* gas-phase ion-pair formation e⁻ + PH2(SiMe3) → PH2⁻ + SiMe3⁺ + e⁻: B2GP-PLYP-D3(BJ)//ωB97X-D3(BJ) (remark: not checked against measurements) 0 K thermochemical limit for the reaction 8.22 eV